{"compound": "europium disilicide (EuSi2)", "space_group": "I41/amd", "method": "r²SCAN", "net magnetic moment μ [μ_B/atom]": 2.3}